DFT results

With DFT (r2SCAN), we obtain for tetragonal SrGeP2 in I-42d, No. 122 a quadrupole coupling size (Ge) of 28.7 MHz, a highest NQR line (Ge) of 4.78 MHz, a field gradient Vzz (P) of 7.46 ×10²¹ V/m² and a field gradient's asymmetry (P) of 0.83.
Calculations on tetragonal CrTi4Ge3 in I4/mcm, No. 140 with DFT (r2SCAN) yield a quadrupole coupling size (Cr) of 3.97 MHz and a highest NQR line (Cr) of 2.02 MHz.
With DFT (r2SCAN), we obtain for hexagonal ordered Hf0.5Zr0.5Zn3 in P-6m2, No. 187 a quadrupole coupling size (Zr) of 20.7 MHz and a highest NQR line (Zr) of 6.22 MHz.
Calculations on triclinic Mn11ZrB in P1, No. 1 with DFT (r2SCAN) yield a quadrupole coupling size (B) of 0.938 MHz and a highest NQR line (B) of 0.514 MHz.
Calculations on orthorhombic Al2Fr2As2O7 in Imm2, No. 44 with DFT (r2SCAN) yield a quadrupole coupling size (As) of 184 MHz and a highest NQR line (As) of 92.2 MHz.
With DFT (r2SCAN), we obtain for ilmenite-type MgGeO3 in R-3 a quadrupole coupling size (Ge) of 8.57 MHz, a highest NQR line (Ge) of 1.43 MHz, a field gradient Vzz (O) of -7.38 ×10²¹ V/m², a field gradient's asymmetry (O) of 0.71, a quadrupole coupling size (O) of 4.57 MHz and a highest NQR line (O) of 1.27 MHz.
Calculations on YbCo2Ge2 in I4/mmm with DFT (r2SCAN) yield a quadrupole coupling size (Ge) of 34.4 MHz and a highest NQR line (Ge) of 5.73 MHz.
With DFT (r2SCAN), we obtain for tetragonal Zn2SrAs2 in I4/mmm, No. 139 a quadrupole coupling size (Zn) of 1.18 MHz, a highest NQR line (Zn) of 0.353 MHz, a field gradient Vzz (As) of 2.13 ×10²¹ V/m², a field gradient's asymmetry (As) of 0.00, a quadrupole coupling size (As) of 16.0 MHz and a highest NQR line (As) of 7.99 MHz.
With DFT (r2SCAN), we obtain for monoclinic CrAlIn2S6 in C2/c, No. 15 a quadrupole coupling size (Al) of 4.25 MHz, a highest NQR line (Al) of 1.27 MHz, a field gradient Vzz (Cr) of 1.75 ×10²¹ V/m², a field gradient's asymmetry (Cr) of 0.18, a quadrupole coupling size (Cr) of 6.35 MHz and a highest NQR line (Cr) of 3.19 MHz.
Calculations on monoclinic Cs2NaFeC6N6 in P21/c, No. 14 with DFT (r2SCAN) yield a quadrupole coupling size (Na) of 0.416 MHz, a highest NQR line (Na) of 0.233 MHz, a field gradient Vzz (Fe) of 12.2 ×10²¹ V/m² and a field gradient's asymmetry (Fe) of 0.10.
With DFT (r2SCAN), we obtain for orthorhombic InTi2Sc in Ama2, No. 40 a quadrupole coupling size (In) of 6.82 MHz and a highest NQR line (In) of 1.13 MHz.
With r2SCAN+U+rVV10, we obtain for CoTiI6 in C2/m a quadrupole coupling size (Ti) of 2.54 MHz and a highest NQR line (Ti) of 0.487 MHz.
With DFT (r2SCAN), we obtain for hexagonal Co6ScSi6 in P6/mmm, No. 191 a quadrupole coupling size (Co) of 31.0 MHz and a highest NQR line (Co) of 6.58 MHz.
Calculations on Ti2Cu2Zn in Cmmm with DFT (r2SCAN) yield a quadrupole coupling size (Cu) of 14.8 MHz, a highest NQR line (Cu) of 8.30 MHz, a field gradient Vzz (Zn) of 4.59 ×10²¹ V/m², a field gradient's asymmetry (Zn) of 0.48, a quadrupole coupling size (Zn) of 13.5 MHz and a highest NQR line (Zn) of 3.90 MHz.
With DFT (r2SCAN), we obtain for Cs2IF7 in C2/c a quadrupole coupling size (I) of 128 MHz and a highest NQR line (I) of 36.2 MHz.
With DFT (r2SCAN), we obtain for monoclinic Lu2Na2B2TeO10 in P21/c, No. 14 a quadrupole coupling size (Lu) of 817 MHz, a highest NQR line (Lu) of 171 MHz, a field gradient Vzz (B) of 2.69 ×10²¹ V/m², a field gradient's asymmetry (B) of 0.41, a quadrupole coupling size (B) of 2.64 MHz and a highest NQR line (B) of 1.36 MHz.